Task: estimate the DFT (r2SCAN) result for PtPdTa$_{6}$ in Pm-3.
Answer: K$_{0}$ 231 GPa

Task: estimate the DFT (r2SCAN) result for Y on the Hf site in tetragonal HfSrO$_{3}$ (substitution level 1/6) (remark: doubtful: the cell's symmetry or starting geometry may have kept it from a lower structure).
Answer: substitutional energy 3.60 eV

Task: estimate the vdW-DF2 result for the (0001) facet of MoV$_{4}$ in R-3m (8.7 Å thick layer).
Answer: density of electronic states g(E) within roughly 0.2 eV on either side of the Fermi level 1.434 states/eV per atom

Task: estimate the optB86b-vdW result for the (110) facet of PtTa in P4/mmm (17.8 Å thick layer) (remark: doubtful: it includes the strain energy of another functional's geometry).
Answer: surface energy per unit area 2.91 J/m^2

Q: What does DFT (PBEsol) give for the (101) surface of FeAuZn in P4/nmm (11.3 Å film)?
A: The surface energy per unit area is 1.52 J/m^2.

Task: estimate the DFT (r2SCAN) result for a neutral Hg vacancy (site 2 of 5) in ZnHg$_{5}$SeTe$_{5}$ in P1 (36 atoms per supercell, pure elements as reference).
Answer: E$_{f}$ 1.45 eV

Q: What does DFT (r2SCAN) give for the (101) surface of Nb5Ga3 in I4/mcm (9.0 Å film)?
A: The calculated energy gap is 0.00 eV.
As measured, bulk Nb5Ga3 (tetragonal, I4/mcm) has a band gap of 0 eV (a metal, no gap).

Task: estimate the DSH result for a neutral I vacancy (site 2 of 2) in AgI in P6$_{3}$mc (32-site supercell) (remark: doubtful).
Answer: calculated largest eigenvalue gap in the neighborhood of the Fermi level 1.086 eV, total spin magnetic moment of the cell 0.500 Bohr magnetons and largest on-site spin moment 0.069 Bohr magnetons
When undoped AgI (phase not stated) is measured, the band gap is 2.8 eV (direct).